formula & space group & case & method & remark & result \\
\hline
orthorhombic FeAl6 & Cmcm, No. 63 & - & HISS & - & density of states within about 0.4 eV of the Fermi level 0.230 states/eV per atom \\
L12 Pt3Ag & - & Mg-for-Pt substitution, 1 in 24 & rev-vdW-DF2 & doubtful: it includes the strain energy of another functional's geometry & substitution energy -1.67 eV \\
trigonal NiCuSn2(11-20) surface & P-3m1, No. 164 & 8.0 Å film & DFT-HSE06 & doubtful: it includes the strain energy of another functional's geometry & surface energy 1.20 J/m² \\
orthorhombic LaBiTe & Pnma, No. 62 & neutral Bi vacancy, 24-atom cell, from the pure elements & rVV10 & doubtful: it includes the strain energy of another functional's geometry & defect formation energy 1.25 eV \\
D019 Mg3Y & - & neutral Mg vacancy, 24-atom cell & HSEsol & - & density of states within about 0.4 eV of the Fermi level 0.653 states/eV per atom \\
monoclinic ordered SrS0.8Se0.2(100) surface & C2/m, No. 12 & 18.4 Å film & HSEsol & doubtful: it includes the strain energy of another functional's geometry & surface energy 1.19 J/m² \\
trigonal Ru3Ir2Co(10-10) surface & P-3m1, No. 164 & 4.6 Å film & r²SCAN+rVV10 & - & net moment 0.64 μB per atom \\
orthorhombic Hf2ZrTi3Sn3 & Amm2, No. 38 & - & DFT-r2SCAN & - & volume 20.6 Å³ per atom \\
A15 Nb3Pt & Pm-3n & Ca substituting for Pt, 1 in 8 & PET-OMat-S (machine-learned potential) & - & substitution energy 5.05 eV \\
monoclinic La2Ag2O5 & C2/m, No. 12 & - & DFT-PBEsol & - & lattice constant a 13.07 Å; lattice constant b 4.218 Å; lattice constant c 5.165 Å; density 7.142 g/cm³; mean distance to the nearest neighbour 2.140 Å; β of the conventional cell 110.5 ° \\
BaSr2Cu & - & slab cut parallel to the (11-20) plane, about 9 Å thick (on the ordered crystal's own axes), with Eu for the outermost Ba & DFT-HSE06 & - & computed band gap 0.00 eV \\
trigonal SnPt2SSe5 & P3m1, No. 156 & neutral Se vacancy (site 3 of 5), 36-atom cell & mTASK & - & computed widest gap near the Fermi level 0.704 eV; computed gap between filled and empty levels 0.704 eV \\